Calculated properties

PBEsol gives a nitrogen-on-oxygen substitution (N_O) (next to 2 Ta) in NaBa3Ta2O9 (space group P-3m1, no. 164) (1 of 18 replaced) a cell parameter a of 5.876 Å, a lattice constant c of 7.255 Å, an average bond length at the dopant site (2 nearest neighbors) of 2.170 Å and a per-atom volume change ΔV/V0 of 1.198 %.
MACE-MPA-0 (machine-learned potential) gives Sc2Rh4Ag2B (space group I4/mmm, no. 139) a heat of formation of -0.55 eV per atom.
r2SCAN gives ordered Mg0.2Cd0.2Zn0.6Te(11-20) surface (space group R3m, no. 160) (8.8-Å-thick slab) an electron affinity (EA) of 3.31 eV.
PBEsol predicts that La2Ni3(1 1 0) surface (space group Cmce, no. 64) (4.4-Å-thick slab) has a mean nearest-neighbour (NN) spacing of 2.535 Å, a slab thickness between the outermost nuclei of 3.189 Å and a shortest nearest-neighbor distance of 2.373 Å.
HSE06 predicts that SnGe5Te6 (space group Pm) has a calculated widest band gap in the vicinity of the Fermi level of 0.777 eV and a calculated ε(lowest unoccupied) − ε(highest occupied) of 0.777 eV.
r2SCAN gives an antimony-on-tellurium substitution (Sb_Te) in a sheet of Te2As2Se (1 of 24 replaced) (remark: doubtful: the cells may differ in a second way, such as a distortion that only some of them made, so their differences needn't come from the stated change) a calculated widest band gap in the vicinity of the Fermi level of 1.015 eV.
PET-OMat-S (machine-learned potential) gives BaMgAsH (space group P4/nmm, no. 129) a lowest optical phonon frequency at Γ (imaginary shown as negative) of 68.47 cm^-1.
HSE06 predicts that TiNi3Zn2(10-10) surface (space group P-3m1, no. 164) (3.5-Å-thick slab) has a work function Φ of 3.52 eV.